We ran r2SCAN-L on Cu6Zn2N [Fm-3m] and found that its calculated E_g is 0.00 eV.
We ran HSE06 on Hf3Ir6Zn2Ga [Immm, #71] and found that its calculated E_g is 0.00 eV.
We ran HSE06 on SnSi4O9 [C2, #5] (on the lattice of SnGe4O9) and found that its calculated E_g is 5.03 eV.
When Cs2WO2S2 [C2/c, #15] is calculated with mTASK, the calculated E_g is 3.93 eV.
When AlB2AsPSb [Cm] is calculated with LDA, the calculated E_g is 0.32 eV.
When CoPtSi4 [R-3m, #166] is calculated with HSEsol+SOC, the calculated E_g is 0.00 eV.
We ran DD-r2SCANH on LiTaRuSn [F-43m] and found that its calculated E_g is 1.11 eV.
When Nb6IrAl [Pm-3, #200] (on the lattice of W6IrAl) is calculated with r2SCAN+SOC, the calculated E_g is 0.00 eV.
We ran PBEsol on TiNb2Mn [Immm, #71] and found that its calculated E_g is 0.00 eV.
We ran vdW-DF-cx on WSi5C6 [P3m1, #156] and found that its calculated E_g is 0.00 eV.
We ran HSE06 on Zn2Mn2S3Te [Pm] and found that its calculated E_g is 1.08 eV.
When Ca2NI [P63/mmc, #194] (+3% biaxial strain in the (10-10) plane) is calculated with HSE06, the calculated E_g is 3.16 eV.